{"formula": "elementary step SiFN(CH3)2* → SiN(CH3)2* + F* on the Ni-terminated (100) surface of δ-Ni2Si (axes b < a < c)", "xc": "rev-vdW-DF2", "Si-F bond length in the transition state (breaking bond) [Å]": 2.38, "abs(ν_imag) at the TS, rigid slab [cm^-1]": 136, "Q_ads^TS (Bader, net) [e]": -0.31, "ΔZPE‡ (forward) [eV]": -0.04}
{"formula": "rutile (100) TiO2/ZrO2 SL", "case": "P2 structure, 3/3 cation layers per period, no external stress, axes as in undistorted rutile", "xc": "DFT-LDA", "remark": "not checked against measurements; the cell is polar, so this may be a frozen ferroelectric's response; undoped rutile TiO2 comes out much too soft", "polarization P from ionic displacements and formal charges [μC/cm2]": 20.2}
{"formula": "thermal ALD cycle MoI4 / purge / CH3CH(CH3)OH / purge for Mo on Mo(110)", "case": "doses: 10 Pa for 2 s then 100 Pa for 10 s, with 5 s purges", "xc": "a mean-field microkinetic model on r2SCAN+rVV10//rev-vdW-DF2 (worse than guessing on published processes)", "remark": "this model missed its lab check; no growth of Mo; that may be false, as this functional puts deposition too far uphill", "net Mo growth per cycle at 100 °C [atoms/nm²]": 0.00, "net Mo growth per cycle at 200 °C [atoms/nm²]": 0.00, "net Mo growth per cycle at 300 °C [atoms/nm²]": 0.017}
{"formula": "gaseous AsO2Cl", "case": "name: chlorodioxoarsenic", "xc": "ωB97M-V//ωB97X-D3(BJ)", "remark": "not checked against measurements", "vertical IP [eV]": 12.08, "adiabatic ionization potential [eV]": 11.52, "EA_v [eV]": 1.40, "adiabatic electron affinity [eV]": 3.05, "VDE of the anion [eV]": 4.15}